Formula; Method; Remark; Vacancy-mediated migration barrier of substitutional Mg on Ru sites, as an Mg–vacancy pair [eV]
volume diffusion of magnesium in ruthenium; DFT-PBEsol; the same calculation in r2SCAN missed its lab check; 2.43